| crystal | symmetry | system | functional | remark | result |
|---|---|---|---|---|---|
| Pt3Hf2Mg2 (10-11) surface | R-3m, No. 166 | 11.7 Å film | r2SCAN+D3(BJ)-ATM | - | density of states within about 0.2 eV of the Fermi level 0.403 states/eV per atom |
| RhCr8 | I4/mmm, No. 139 | - | DFT-r2SCAN | doubtful: a missing or small moment may come from starting with too little spin, or none | energy of formation 0.29 eV/atom |
| GeSi2 | P2_1/m, No. 11 | - | DFT-PBEsol | - | volume 20.8 Å³/atom |
| Ti2LaSrO6 | Pmn2_1, No. 31 | - | DFT-HSE06 | - | density of states within about 0.4 eV of the Fermi level 0.245 states/eV per atom |
| Mg4CuO5 | I4/mmm | (110) surface, 8.4 Å film | DFT-r2SCAN | - | work function 3.46 eV |
| La3Co3Sb | P63/m | (0001) surface, 10.6 Å film | N12 | - | density of states within about 0.2 eV of the Fermi level 0.908 states/eV per atom; largest spin moment on one atom 0.010 μB |
| AgRaSF (100) surface | P4/nmm, No. 129 | 4.3 Å film | DFT-HSE06 | - | mean distance to the nearest neighbour 2.565 Å; distance between the film's outermost nuclei 2.278 Å; shortest distance between two atoms 2.524 Å |
| rutile PbO2 (110) surface | - | 3.5 Å film | optB88-vdW | - | surface energy 1.04 J/m2 |
| Zn2Rh2Mg | - | (100)-oriented slab, about 14 Å thick (on the ordered crystal's own axes), with Al for the outermost Zn | DFT-r2SCAN | - | work function 4.28 eV |
| Ge3Bi2S6 | R3m, No. 160 | - | OFR2 | - | density of states within about 0.4 eV of the Fermi level 0.186 states/eV per atom |
| orthorhombic SiSe2 | Ibam, No. 72 | substitutional Mn impurity at the Si site (Mn_Si), 1 in 12 | DFT-PBEsol | doubtful: it includes the strain energy of another functional's geometry | substitution energy 0.94 eV |
| In5PdCa | P4/mmm, No. 123 | neutral Pd monovacancy (V_Pd), 28-atom cell | DFT-r2SCAN | - | density of states within about 0.4 eV of the Fermi level 0.358 states/eV per atom |